Task: estimate the DFT (PBEsol) result for tetragonal ZnFeMn₂ (P4/mmm).
Answer: lowest optical phonon at the zone centre (negative if imaginary) 173.8 cm⁻¹

Task: estimate the PET-MAD-S 1.6 (machine-learned potential) result for tetragonal CuO (P4₂/mmc) (under uniaxial strain of -2.4% in the [100] direction).
Answer: lowest optical phonon at the zone centre (negative if imaginary) 167.1 cm⁻¹

Q: What does SevenNet-l3i5 (machine-learned potential) give for B3 BeSe ((111) in-plane biaxial strain of +1.2%)?
A: The lowest optical phonon at the zone centre (negative if imaginary) is 457.2 cm⁻¹.

Task: estimate the r2SCAN meta-GGA result for In3GaS3Se3 (R3).
Answer: lowest optical phonon at the zone centre (negative if imaginary) 52.21 cm⁻¹

Q: What does DFT (PBEsol) give for tetragonal GaZn₂YMg (I4̄m2) (lattice parameters set to MgYZn₂Pb values)?
A: The lowest optical phonon at the zone centre (negative if imaginary) is 66.30 cm⁻¹.

Q: What does r2SCAN meta-GGA give for orthorhombic Ba₄P₂O (Cmce) ((001) plane strained biaxially by +1%, remaining dimensions unchanged)?
A: The lowest optical phonon at the zone centre (negative if imaginary) is -35.42 cm⁻¹.

Q: What does HISS give for Pd2AuZn3 (P4/mmm) (at 10 GPa)?
A: The lowest optical phonon at the zone centre (negative if imaginary) is 74.00 cm⁻¹.

Q: What does DFT (PBEsol) give for trigonal Sn₂AuAg₂ (P3m1)?
A: The lowest optical phonon at the zone centre (negative if imaginary) is 34.83 cm⁻¹.

Q: What does r2SCAN meta-GGA give for tetragonal Zn₂NiCo (P4/mmm)?
A: The lowest optical phonon at the zone centre (negative if imaginary) is 92.54 cm⁻¹, the resistivity from phonons at 300 K (in the basal plane) is 4.791 μΩ cm, the resistivity from phonons at 300 K (along c) is 6.462 μΩ cm, the electron-phonon coupling constant λ is 0.079 and the electrons' mean free path at 300 K is 24.91 nm.

Q: What does PET-OMat-S (machine-learned potential) give for monoclinic NiMn₃Fe₂ (C2/m) (lattice parameters set to Fe₂Pd₃Ni values)?
A: The lowest optical phonon at the zone centre (negative if imaginary) is 127.5 cm⁻¹.

Q: What does DFT (PBEsol) give for V6C3N (R3)?
A: The lowest optical phonon at the zone centre (negative if imaginary) is 172.9 cm⁻¹, the resistivity from phonons at 300 K (in the basal plane) is 89.48 μΩ cm, the resistivity from phonons at 300 K (along c) is 39.90 μΩ cm, the electron-phonon coupling constant λ is 0.746 and the electrons' mean free path at 300 K is 1.989 nm.

Task: estimate the r2SCAN meta-GGA result for monoclinic InCsI₂ (C2/c).
Answer: lowest optical phonon at the zone centre (negative if imaginary) 18.52 cm⁻¹, mean electronic relative permittivity 3.695 and long-wavelength refractive index (mean over directions) 1.922